Computed values

crystal & system & method & remark & momentum-transfer cross section at 100 eV [Å²] & momentum-transfer cross section at 300 eV [Å²] & momentum-transfer cross section at 1000 eV [Å²] & momentum-transfer cross section at 3000 eV [Å²] \\
\hline
Ni + I system (two neutral atoms in free space) & lowest electronic state obtained, classical binary collision, repulsive part of the potential only, energy in the centre-of-mass frame & scalar-relativistic r2SCAN & not checked against measurements & 4.30 & 2.78 & 1.55 & 0.817 \\